Calculated properties

formula, symmetry, case, method, remark, result
hexagonal Ti3GaN2, P63/mmc, under 10 GPa pressure, r²SCAN, -, density of states within about 0.4 eV of the Fermi level 0.447 states/eV per atom
tetragonal Cd4MnPd5, P4/mmm, without spin polarization, v2-sregTM, -, density of states within about 0.4 eV of the Fermi level 0.703 states/eV per atom
monoclinic TaNb2Mo2W6, Cm, -2% equibiaxial strain in (100), GGA-PBEsol, -, "density of states within about 0.4 eV of the Fermi level 0.443 states/eV per atom; energy relative to the unstrained cell 19.89 meV/atom; mean in-plane stress, positive in tension -10.31 GPa"
monoclinic HfTaNb2S8, C2/m, -, rVV10, -, density of states within about 0.4 eV of the Fermi level 0.392 states/eV per atom; shear modulus (Hill average) 29.95 GPa; Young's modulus (Hill average) 73.89 GPa; Poisson's ratio (Hill average) 0.234
orthorhombic Pd6AlBi, Amm2, -, OFR2, -, density of states within about 0.4 eV of the Fermi level 0.465 states/eV per atom
trigonal Ba3Ta2CrO9, P-3m1, "[0001] axis strained by +2%, remaining dimensions unchanged", r²SCAN, -, "density of states within about 0.4 eV of the Fermi level 0.165 states/eV per atom; largest spin moment on one atom 2.330 μB; energy relative to the unstrained cell 5.078 meV/atom; uniaxial stress, positive in tension 5.996 GPa"
monoclinic Nb4Co3Ni3Cu2, Pm, -, r²SCAN, -, density of states within about 0.4 eV of the Fermi level 1.177 states/eV per atom
trigonal TaSn3S2Se6, P3m1, under 4.5 GPa pressure, mBEEF, -, density of states within about 0.4 eV of the Fermi level 0.173 states/eV per atom
tetragonal Y6CuAuAl4, I4/mmm, -, HSEsol, -, density of states within about 0.4 eV of the Fermi level 0.456 states/eV per atom
triclinic NbMoWPt2Si6, P1, ordered P1 structure with 100% unlike-atom pairs, r2SCAN+SOC, "doubtful: the average over energy may be far from the value at the Fermi level itself, and can even change the other way", density of states within about 0.4 eV of the Fermi level 0.437 states/eV per atom
tetragonal Ni4Au3, I4/mmm, ferromagnetically ordered, GGA-PBEsol, -, density of states within about 0.4 eV of the Fermi level 1.193 states/eV per atom; spin polarisation near the Fermi level -53.62 %; shear modulus (Hill average) 43.42 GPa; Young's modulus (Hill average) 121.2 GPa; elastic constant C11 251.3 GPa; elastic constant C12 162.7 GPa
orthorhombic MnFeSn, Pnma, -, r²SCAN, -, density of states within about 0.4 eV of the Fermi level 0.456 states/eV per atom; spin polarisation near the Fermi level -39.72 %; largest spin moment on one atom 3.765 μB
orthorhombic TiNbRh6Tl4, Cmmm, -, r2SCAN+SOC, -, density of states within about 0.4 eV of the Fermi level 0.614 states/eV per atom
monoclinic Lu3ZrRu4, C2/m, -, r2SCAN+D3(BJ)-ATM+SOC, -, density of states within about 0.4 eV of the Fermi level 0.726 states/eV per atom
orthorhombic Nb6Cr5Ni, Immm, -, HISS, -, density of states within about 0.4 eV of the Fermi level 0.561 states/eV per atom
monoclinic Na2VS2F, C2/m, sheared by +1.12% between the [010] and [100] axes, GGA-PBEsol, -, density of states within about 0.4 eV of the Fermi level 0.436 states/eV per atom; energy relative to the unstrained cell 0.230 meV/atom; shear stress 0.422 GPa